Computed values

When ordered Zr0.25Ti0.75O2 (No. 10) is calculated with rigid-ion Morse (force field), the V/N is 11.0 Å³ per atom.